Computed values

Task: estimate the DFT (r2SCAN) result for the (100) facet of SrAu2SiSe4 [No. 23] (slab thickness = 6.6 Å).
Answer: ionization energy 5.9 eV